Within PBEsol, ZrNbMo (P3m1) is found to have a density of states within about 0.2 eV of the Fermi energy of 1.154 states/eV per atom, a ⟨v_F⟩ of 3.941 10⁵ m/s, a Hill shear modulus of 32.77 GPa, a Young's modulus (Voigt–Reuss–Hill average) of 92.12 GPa, a stiffness matrix element C11 of 205.5 GPa and a stiffness matrix element C12 of 163.5 GPa.

YScSi (P4/nmm) was studied in mBEEF, where its density of states within about 0.2 eV of the Fermi energy equals 0.642 states/eV per atom.